Calculated properties

rev-vdW-DF2//r²SCAN+rVV10 predicts that the reaction MoCl5 → MoCl4* + Cl* at a full inhibitor layer of trimethoxy(propyl)silane (bound by Si(nPr)(OMe)3 → SiC6H15O3* + ½ H2; 1.9 per nm²) on clean Ru(0001) (1.57 nm² cell) (remark: not checked against measurements; an unconfirmed saddle; the inhibitors move aside, over an unknown barrier) has an energy of the transition state with respect to the separated reactants of -3.61 eV and a transition-state energy difference between the inhibited and uninhibited surfaces (inhibited − uninhibited, each at its best site) of 1.47 eV.
rev-vdW-DF2//r²SCAN+rVV10 predicts that the reaction N-H* + Ru(EtCp)(dmpd) → N-Ru(EtCp)* + Hdmpd (Ru(EtCp)(dmpd) = (2,4-dimethylpentadienyl)(ethylcyclopentadienyl)ruthenium) at a full inhibitor layer of butanal (bound by butanal → C4H8O*; 0.9 per nm²) on amorphous Si₃N₄ with 4.3×10¹⁴ cm⁻² NH₂ and 4.3×10¹⁴ cm⁻² NH (1.16 nm² cell) (remark: not checked against measurements; from a constrained structure, not a true saddle; its edge-sharing tetrahedra may be unusually reactive; one patch of a glass that a learned potential made; the slab has a lower form) has an energy of the transition state with respect to the separated reactants of 0.58 eV and a transition-state energy difference between the inhibited and uninhibited surfaces (inhibited − uninhibited, each at its best site) of 0.17 eV.
rev-vdW-DF2//r²SCAN+rVV10 predicts that the reaction HfCl4 → HfCl3* + Cl* at a full inhibitor layer of acetylacetone (enol) (bound by Hacac → C5H7O2* + ½ H2; 2.7 per nm²) on clean Cu(111) (1.48 nm² cell) (remark: not checked against measurements; the inhibitors move aside, over an unknown barrier) has an energy of the transition state with respect to the separated reactants of -1.52 eV, an E_a from the adsorbed state of 0.21 eV, a transition-state energy difference between the inhibited and uninhibited surfaces (inhibited − uninhibited, each at its best site) of -0.88 eV and a reaction energy to the adsorbed products, relative to the separated reactants of -2.27 eV.
r²SCAN+rVV10 gives the reaction Si-O + HBr → Si-Br + H-O of one molecule with one Si-O bond in SiO₂ glass (at one 1.62 Å bond picked for a low product, with the attacked Si bonded to 4 O, and the leaving O to 2 Si at an angle of 143° to the bond) (remark: barely checked against measurements; a learned potential made the glass; probably about 0.2 eV too low, to judge by coupled cluster on molecules) a barrier height ΔE‡ relative to the infinitely separated molecule and glass of 1.10 eV and a ΔE‡ relative to the molecule's lowest minimum beside the bond of 1.44 eV.
ωB97M-V//r²SCAN+rVV10 predicts that the ligand transfer O* + TiF4 → O-TiF3* + F*, which hands F to a top Hf atom (originally bonded to 5 O) on uncovered amorphous HfO₂ surface (1.19 nm² cell) (remark: not checked against measurements; a higher saddle may lie on the way; one patch of a glass that a learned potential made) has an E_TS − E_separated reactants of -2.30 eV and a reverse activation barrier, E_a,rev of 0.02 eV.
rev-vdW-DF2//r²SCAN+rVV10 gives the reaction MoCl5 → MoCl4* + Cl* at a full inhibitor layer of bis(dimethylamino)dimethylsilane (bound by SiMe2(NMe2)2 → SiC4H12N* + C2H6N*; 1.1 per nm²) on bare TiN(100) slab (1.78 nm² cell) (remark: not checked against measurements; from a constrained structure, not a true saddle; other bonds change too) an energy of the transition state with respect to the separated reactants of -3.79 eV, an E_a from the adsorbed state of -0.27 eV and a transition-state energy difference between the inhibited and uninhibited surfaces (inhibited − uninhibited, each at its best site) of 1.04 eV.
r²SCAN+rVV10 predicts that the reaction HfCp(NMe2)3 → C11H22HfN3* + H* (by C-H scission; HfCp(NMe2)3 = (cyclopentadienyl)tris(dimethylamido)hafnium) at a full inhibitor layer of methanesulfonic acid (bound by MeSO3H → CH3SO3* + ½ H2; 6.1 per nm²), less one molecule per cell, on clean W(110) (1.48 nm² cell) (remark: not checked against measurements; a lower path may exist; the inhibitors move aside, over an unknown barrier) has an energy of the transition state with respect to the separated reactants of 1.63 eV, an E_a from the adsorbed state of 2.50 eV and a transition-state energy difference between the inhibited and uninhibited surfaces (inhibited − uninhibited, each at its best site) of 4.84 eV.
rev-vdW-DF2 on r²SCAN+rVV10 geometries predicts that the reaction Si-O + HF → Si-F + H-O of one molecule with one Si-O bond in Al₂SiO₅ glass (at one 1.63 Å bond picked as typical, with the attacked Si bonded to 4 O, and the leaving O to 2 Si at an angle of 170° to the bond) (remark: barely checked against measurements; a learned potential made the glass; other bonds change too; probably about 0.2 eV too low, to judge by coupled cluster on molecules; the search is unsure in glasses with a metal; the highest of 2 saddles) has a barrier height ΔE‡ relative to the infinitely separated molecule and glass of 0.92 eV.
optB88-vdW//r²SCAN+rVV10 gives the reaction O-[C3H9Si]* + MoCp2H2 → O-MoH(C5H5)2* + [C3H9Si]H (MoCp2H2 = bis(cyclopentadienyl)dihydridomolybdenum) at a full inhibitor layer of (dimethylamino)trimethylsilane (bound by SiMe3(NMe2) + H* → SiC3H9* + C2H7N; 2.7 per nm²) on a-Al₂O₃ with an OH site density of 7.2 sites/nm² (1.11 nm² cell) (remark: not checked against measurements; from a constrained structure, not a true saddle; one patch of a glass that a learned potential made; the slab has a lower form) an energy of the transition state with respect to the separated reactants of 2.60 eV and an E_a from the adsorbed state of 3.46 eV.
r²SCAN+rVV10 predicts that the reaction Si-C + HBr → Si-Br + H-C of one molecule with one Si-C bond in hydrogenated amorphous silicon carbonitride (SiCN:H) with 39% H (modelled as Si36N22C28H54) (at one 1.89 Å bond picked for a low transition state, with the attacked Si bonded to 1 H, 2 N and 1 C, and the leaving C to 1 H and 3 Si at angles of 99°, 112° and 124° to the bond) (remark: barely checked against measurements; the glass is a bond-switching model; probably about 0.2 eV too low, to judge by coupled cluster on molecules; the highest of 2 saddles) has a barrier height ΔE‡ relative to the infinitely separated molecule and glass of 0.51 eV and a ΔE‡ relative to the molecule's lowest minimum beside the bond of 1.00 eV.
rev-vdW-DF2 on r²SCAN+rVV10 geometries gives the reaction Si-O + H2 → Si-H + H-O of one molecule with one Si-O bond in amorphous organosilica (SiCOH) with a quarter of its siloxane linkages replaced by Si-CH₂-Si (represented by Si₃₂C₁₆O₄₈H₃₂) (at one 1.63 Å bond picked for a low transition state, with the attacked Si bonded to 3 O and 1 C, and the leaving O to 2 Si at an angle of 127° to the bond) (remark: barely checked against measurements; the glass is a bond-switching model; probably about 0.2 eV too low, to judge by coupled cluster on molecules; the highest of 2 saddles) a barrier height ΔE‡ relative to the infinitely separated molecule and glass of 2.30 eV and a ΔE‡ relative to the molecule's lowest minimum beside the bond of 2.37 eV.
rev-vdW-DF2//r²SCAN+rVV10 predicts that the reaction HfCp(OMe)3 → Hf(C5H5)(OMe)2* + OMe* (HfCp(OMe)3 = (cyclopentadienyl)trimethoxohafnium) on OH-terminated a-WO₃ (4.1 OH/nm²) as a model for tungsten native oxide (1.46 nm² cell) (remark: r2SCAN+rVV10 missed its lab check on barriers; a lower path may exist; one patch of a glass that a learned potential made; other bonds change too) has an energy of the transition state with respect to the separated reactants of -1.22 eV.
rev-vdW-DF2//r²SCAN+rVV10 predicts that the reaction MoO2Cl2 → MoO2Cl* + Cl* at a full inhibitor layer of 1-hexyne (bound by BuCCH → C6H9* + ½ H2; 5.9 per nm²) on clean Mo(110) (1.54 nm² cell) (remark: not checked against measurements; the inhibitors move aside, over an unknown barrier; the top may be a constrained point on the way into the layer) has an energy of the transition state with respect to the separated reactants of 2.03 eV.
r²SCAN+rVV10 predicts that the reaction O-[C5H13O2Si]* + Hf(NMe2)4 → O-Hf(NMe2)3* + [C5H13O2Si]NMe2* (Hf(NMe2)4 = tetrakis(dimethylamido)hafnium) at a full inhibitor layer of trimethoxy(propyl)silane (bound by Si(nPr)(OMe)3 + H* → SiC5H13O2* + CH4O; 2.0 per nm²), less one molecule per cell, on a-TiO₂ with an OH site density of 4.1 sites/nm² (1.46 nm² cell) (remark: not checked against measurements; an unconfirmed saddle; one patch of a glass that a learned potential made) has an energy of the transition state with respect to the separated reactants of 0.40 eV and an E_a from the adsorbed state of 1.32 eV.